Task: estimate the vdW-DF-cx result for Li2SnWO6 (space group R3).
Answer: orientationally averaged effective hole mass (harmonic average) 2.829 m₀

Q: What does PBE give for KBiTi2O6 (space group C2/m) (in the unit cell of KBiZr2O6)?
A: The orientationally averaged effective hole mass (harmonic average) is 0.745 m₀.

Task: estimate the GFN1-xTB (tight binding) result for AlB5P6 (space group Cm) (+1.6% uniaxial strain parallel to [100]).
Answer: orientationally averaged effective hole mass (harmonic average) 0.222 m₀, E(ε) − E(0) 2.460 meV/atom and uniaxial stress σ (positive in tension) 3.644 GPa

Q: What does PBE give for PbAl2ZrO6 (space group P4/mmm) (remark: doubtful)?
A: The orientationally averaged effective hole mass (harmonic average) is 0.470 m₀.

Task: estimate the LDA result for AlGaB2N4 (space group Amm2) (-1% uniaxial strain parallel to [001]).
Answer: orientationally averaged effective hole mass (harmonic average) 0.627 m₀

Task: estimate the PBE result for LiMnAsO4 (space group I-4) (+1.6% uniaxial strain along [001]) (remark: doubtful).
Answer: orientationally averaged effective hole mass (harmonic average) 8.617 m₀

Q: What does PBE give for LaSO (space group Cmce) (remark: doubtful)?
A: The orientationally averaged effective hole mass (harmonic average) is 0.904 m₀.

Task: estimate the PBE+D3 result for Al8Se5S3 (space group Pm) (+0.8% biaxial strain in the (001) plane).
Answer: orientationally averaged effective hole mass (harmonic average) 0.467 m₀

Q: What does r2SCAN give for cubic Cs3Sb (-3% uniaxial strain parallel to [110]) (remark: doubtful)?
A: The orientationally averaged effective hole mass (harmonic average) is 0.721 m₀.

Task: estimate the optB88-vdW result for AsTaF8 (space group Cmmm) (at 2 GPa) (remark: doubtful).
Answer: orientationally averaged effective hole mass (harmonic average) 2.277 m₀

Task: estimate the PBE result for ScGaN2 (space group R-3m) (uniaxial ε_[0001] = +1.5%, ε⊥ = 0).
Answer: orientationally averaged effective hole mass (harmonic average) 0.598 m₀, E(ε) − E(0) 2.897 meV/atom and uniaxial stress σ (positive in tension) 5.972 GPa

Task: estimate the r2SCAN result for Rb4ZnHgCl8 (space group Pm) (in the unit cell of Cs4ZnHgCl8) (remark: doubtful).
Answer: orientationally averaged effective hole mass (harmonic average) 1.482 m₀